Q: What does binary-encounter-Bethe (BEB) theory on G0W0 levels//ωB97X-D3(BJ) give for gaseous AsOCl2 (name: dichlorooxoarsenic) (remark: not checked against measurements)?
A: The Maxwellian EII rate coefficient at kT_e = 2 eV is 1.7e-16 m³/s, the Maxwellian EII rate coefficient at kT_e = 3 eV is 1.7e-15 m³/s, the Maxwellian EII rate coefficient at kT_e = 5 eV is 1.3e-14 m³/s and the Maxwellian EII rate coefficient at kT_e = 10 eV is 7.5e-14 m³/s.

Q: What does r²SCAN give for an In atom (with a share of the trapped electrons; neighbours O at 2.13, 2.18, 2.26 and 2.29 Å; nearest metal In at 3.02 Å; 2.2 Å from the defect) at an O vacancy holding one H (charge -1; as H on metal; the missing O was bonded to 3 In and 1 Zn; nearest metals In at 2.2 Å, In at 2.2 Å, Zn at 2.3 Å, In at 2.3 Å and In at 3.1 Å) in amorphous indium-zinc oxide (1:2 In:Zn) (remark: such values missed their lab check, which had only other elements; a learned potential made the glass; it may ionize in a larger cell; metals trap two of the electrons, and in HSE06 such forms are almost never as stable as charge +1)?
A: The ¹¹⁵In NQCC (C_Q) is -172 MHz and the η (EFG) is 0.36.

Task: estimate the r2SCAN on HSE06 geometries result for C on Si's site next to Mg on Si's site in 4H-SiC [P63mc] (4H polytype, charge 0, spin 1, on the hexagonal site of Si and the quasi-cubic site of Si, about C1 symmetry, nucleus: C with 3 C at 1.42 to 1.56 Å, part of the defect, 2.72 Å from the atom with the most spin) (remark: the ground state is unsure; in a test radical the isotropic part was over 25% off the all-electron value).
Answer: isotropic HFCC for ¹³C 1.16 MHz and anisotropic ¹³C HFC A_aniso (A∥ = A_iso + 2A_aniso) -1.74 MHz

Q: What does PBEsol on HSE06 geometries give for a S_O-Y_Hf pair in monoclinic hafnia (q = 0, S = 1/2, 3-fold coordinated O site with a mean Hf–O distance of 2.08 Å, approximate C1 symmetry) (remark: this charge is never the stable one)?
A: The total net spin on hafnium atoms is 0.02 electrons, the total net spin on oxygen atoms is 0.46 electrons, the total net spin on sulfur atoms is 0.50 electrons and the total net spin on yttrium atoms is 0.02 electrons.

Task: estimate the harmonic transition-state theory on RPBE//rev-vdW-DF2 result for the reaction Rh(Me-amd)(CO)2* + O* → Rh(CH3NC(CH3)NCH2)(CO)2* + OH* on Rh(111) precovered with 10.2 O per nm² (1.57 nm² cell, Me-amd: N,N'-dimethylacetamidinate) (remark: the barrier may be too high, as the path starts above the reactants' lowest state; may be too fast, as any rise to the separated fragments isn't counted).
Answer: common logarithm of the rate constant of the forward reaction in s⁻¹ per site, at 200 °C and unit coverages 13.0, common logarithm of the rate constant of the forward reaction in s⁻¹ per site, at 300 °C and unit coverages 13.1 and common logarithm of the rate constant of the forward reaction in s⁻¹ per site, at 400 °C and unit coverages 13.1

Q: What does HISS give for an N vacancy near the interface of Si3N4 on the polar faces of Al0.25Ga0.75N (5.0 Å into the amorphous Si3N4 from interface 1, the metal face, (0001), of Al0.25Ga0.75N against Si3N4, at a site bonded to 3 Si, Fermi level at the VBM of Al0.25Ga0.75N, against N2 molecules) (remark: one site in one model; includes a wider rearrangement of the stack; its rebonding leaves an atom further out short of a bond; not checked against measurements)?
A: The defect formation energy E_f for q = +3 is -6.29 eV.

Task: estimate the r2SCAN+rVV10 result for the band of the Si-Cl stretch of Cl bonded to Si (one mode per cell) at the reacting site before the step Cl* + H* → HCl(g) (at neighbouring atoms of two dimers in one row (Si-Cl and C-H)) on otherwise clean Si(001)-(2×1) surface (cell covering 2.4 square nanometres).
Answer: average length of the bonds undergoing the stretching vibration 2.092 angstrom and Cartesian interatomic force constant along the bond 12.5 eV/Å²

Q: What does LAK with a full core hole on r2SCAN geometries give for an O atom (neighbours In at 2.14 Å (which has 5 O), In at 2.16 Å (5 O), In at 2.30 Å (6 O), In at 2.33 Å (6 O)) in amorphous indium-zinc oxide (2:1 In:Zn) (pristine, quenched model 7, 1 eV broadening, energies calibrated against the measured ZnO peak) (remark: such values missed their lab check; a learned potential made the glass)?
A: The rising-edge energy at 0.25 Mb in the O K-edge absorption spectrum is 531.46 eV, the O K-edge absorption centroid position in the 528–548 eV window is 538.00 eV, the photon energy of the 1st of 2 absorption maxima at the oxygen K edge is 533.1 eV and the energy of the 2nd of 2 maxima in the oxygen K-edge X-ray absorption spectrum is 537.2 eV.

Q: What does TASK give for a complex of chlorine with a Ge dangling bond (back-bonded to 2 Ge + 1 O) in the near-interface region of Al2O3 on Ge(001) (in the germanium layer, 0.2 Å away from interface 2 with Al2O3, bottom (001) face) (remark: one site in one model; shallow levels aren't counted; a lower structure may be missing)?
A: The charge state stable for all Fermi levels in the Ge band gap is 0.00 e.

Q: What does LDA on r2SCAN+rVV10 geometries give for a free-standing (-111) film of 6 cation layers cut from monoclinic (P21/c) HfO2 (bare, doped with 2 In for Hf and 1 O vacancy per 44 Å² cell, dopants in the second cation layer) (remark: the same calculation in r2SCAN+rVV10 missed its lab check; includes a move of the O vacancy to the surface)?
A: The In segregation energy relative to the film center, negative when favorable is -0.343 eV per In.

Q: What does ωB97M-V/SMD//B3LYP-D4 with no outer waters give for the aqueous conversion of [Co(C2H6NO)(H2O)4]²⁺ (octahedral, singlet, ligand bound by 1 alcohol O and 1 amine N) to [Co(C2H6NO)(H2O)4]²⁺ (octahedral, quintet, ligand bound by 1 alcohol O and 1 amine N) (ligand, in any protonation state: ethanolamine) (remark: not checked against measurements)?
A: The standard Gibbs energy change at 25 °C is 31.6 kJ/mol.

Q: What does HSE give for a F_O-F_O pair in ZrSiO4 (zirconium orthosilicate) [I41/amd] (charge +1, spin 1/2, about C2 symmetry, nucleus: F with 1 Si at 1.66 Å and 2 Zr at 2.32 to 2.51 Å, part of the defect, 2.32 Å from the atom with the most spin, mean of 2 alike) (remark: this charge is never the stable one; in a test radical the isotropic part was over 25% off the all-electron value)?
A: The isotropic ¹⁹F hyperfine coupling constant is 14.4 MHz and the anisotropic ¹⁹F hyperfine constant b (A∥ = a + 2b) is 13.8 MHz.

Q: What does GGA-PBEsol give for the band of the symmetric stretch of H bonded to Mo and Si (mixed with the antisymmetric stretch of H bonded to Mo and Si; one mode per cell) at the reacting site after the step SiH3* → SiH2* + H* (earlier: SiH4 dissociates at its bond to H) on pristine Mo(110) (cell covering 1.1 square nanometres) (remark: not checked against measurements; the product may have lower forms)?
A: The IR intensity per cell with the field normal to the surface is 7.1 km/mol.

Q: What does r2SCAN on HSE06 geometries give for a Cl_O-Y_Zr pair in monoclinic zirconium dioxide (charge -1, spin 1/2, on the O site with 3 Zr at a mean 2.09 Å, about C1 symmetry, nucleus: O with 4 Zr at 2.12 to 2.34 Å, 2.12 Å from the atom with the most spin) (remark: in a test radical the isotropic part was over 25% off the all-electron value)?
A: The a_iso(¹⁷O) is -2.39 MHz and the anisotropic ¹⁷O hyperfine coupling constant b (A∥ = a + 2b) is -5.96 MHz.

Q: What does PBEsol ΔSCF on HSE06 geometries give for an O atom (bonded to 2 Ga at 1.81 to 1.86 Å and 1 Zn at 1.96 Å; 4.5 Å from the defect's centre; 2.3 Å into the amorphous In3GaZn2O8 from the interface) at an O vacancy with added NH (charge 0; 1.1 Å into the amorphous In3GaZn2O8 from the interface) in a stack of a-Al2O3-coated a-In3GaZn2O8 (remark: atoms' shifts narrowly missed their lab check; one small model of the interface)?
A: The O 1s CLS vs. the same atom with the defect absent is 0.04 eV, the O 1s core-level shift in the initial-state approximation, with respect to the same atom in the absence of the defect is 0.05 eV and the ΔEB^final(O 1s), screening term only, vs. the same atom without the defect is -0.01 eV.

Q: What does rev-vdW-DF2 give for the reaction Si2H6* → 2 SiH3* on Si-terminated C54-TiSi2(111) precovered with 10.3 CH3 per nm² (1.36 nm² cell) (remark: this method missed its lab check on clean surfaces' barriers; the surface itself rearranges; the layer rearranges into a lower form than its reference; an adsorbed state may be short-lived; the layer has a lower arrangement that the search missed; the barrier may be too high, as the path starts above the reactants' lowest state; the program warned about an electronic state; counts from the reactant's rearranged layer; the top may be too high, as its layer is in a higher form than the reactant's; may include a further rebuilding of the surface; the barrier may be too low, as DFT didn't follow the whole path)?
A: The activation energy from the adsorbed reactant is 3.50 eV.